Computed values

Q: What does r2SCAN with HSE06 band edges give for Cl_S in orthorhombic AgBiSCl2 (Cmcm) (in the growth that favours it most) (remark: further charges may be stable)?
A: The ΔH_f (E_F = E_VBM + E_g/2) is 0.22 eV.

Task: estimate the r2SCAN with HSE06 band edges result for O_S in triclinic scandium(III) sulfide (P-1) (site 2i at 0.34 0.62 0.12, in the growth that favours it most).
Answer: ΔH_f (E_F = E_VBM + E_g/2) 0.84 eV

Task: estimate the r2SCAN+rVV10 with HSE06 band edges result for S_Se in tetragonal ordered CdSe0.5S0.5 (P-4m2) (in the growth that favours it most).
Answer: ΔH_f (E_F = E_VBM + E_g/2) -0.04 eV

Task: estimate the r2SCAN with HSE06 band edges result for interstitial Al in GaAlN2 (P3m1) (in the growth that favours it most) (remark: further charges may be stable).
Answer: ΔH_f (E_F = E_VBM + E_g/2) 6.68 eV

Q: What does r2SCAN with HSE06 band edges give for Tm on Ag's site in Ag2O3 (Fdd2) (in equilibrium with the phases into which the crystal would decompose)?
A: The ΔH_f (E_F = E_VBM + E_g/2) is 0.55 eV.

Task: estimate the r2SCAN+rVV10 with HSE06 band edges result for interstitial Te in CaAl2Te4 (P4/nbm) (in the growth that favours it most).
Answer: ΔH_f (E_F = E_VBM + E_g/2) 1.29 eV

Task: estimate the r2SCAN with HSE06 band edges result for Ga_i in hexagonal Sr3GaN3 (P63/m) (in the growth that favours it most) (remark: further charges may be stable).
Answer: ΔH_f (E_F = E_VBM + E_g/2) 2.05 eV

Q: What does r2SCAN with HSE06 band edges give for Ho_Cs in orthorhombic NH4CsF2 (Pnma) (in equilibrium with the phases into which the crystal would decompose) (remark: further charges may be stable)?
A: The ΔH_f (E_F = E_VBM + E_g/2) is -0.13 eV.

Q: What does r2SCAN+rVV10 with HSE06 band edges give for Li_Zn in rhombohedral ordered ZnTe0.5Se0.5 (R3m) (site 3a at 0 0 0.49, in the growth that favours it most)?
A: The ΔH_f (E_F = E_VBM + E_g/2) is -0.15 eV.

Task: estimate the r2SCAN with HSE06 band edges result for V_Ge in tetragonal Ca4GeP4 (P42/nmc) (in the growth that favours it most) (remark: further charges may be stable).
Answer: ΔH_f (E_F = E_VBM + E_g/2) 1.24 eV

Q: What does r2SCAN+rVV10 with HSE06 band edges give for Te_Cl in orthorhombic GaTeCl (Pnnm) (in the growth that favours it most)?
A: The ΔH_f (E_F = E_VBM + E_g/2) is 1.12 eV.

Task: estimate the r2SCAN with HSE06 band edges result for C_W in monoclinic tungsten(VI) oxide (P21/c) (in the growth that favours it most).
Answer: ΔH_f (E_F = E_VBM + E_g/2) 3.53 eV

Q: What does r2SCAN with HSE06 band edges give for Li_Mg in monoclinic BaMg3TiN4 (Cm) (site 2a at 0.18 0 0.56, in the growth that favours it most)?
A: The ΔH_f (E_F = E_VBM + E_g/2) is 0.75 eV.

Task: estimate the r2SCAN+rVV10 with HSE06 band edges result for F_Te in monoclinic LaGaTe2 (P21/m) (site 2e at 0.7 0.25 0.42, in the growth that favours it most) (remark: further charges may be stable).
Answer: ΔH_f (E_F = E_VBM + E_g/2) 1.85 eV

Task: estimate the r2SCAN+rVV10 with HSE06 band edges result for Rb on Pt's site in Rb2PtCl6 (Fm-3m) (in the growth that favours it most).
Answer: ΔH_f (E_F = E_VBM + E_g/2) 5.10 eV

Q: What does r2SCAN with HSE06 band edges give for an erbium-for-germanium substitution in Ge₂ON₂ (Cmc2₁) (in equilibrium with the host's decomposition products) (remark: further charges may be stable)?
A: The ΔH_f (E_F = E_VBM + E_g/2) is 4.75 eV.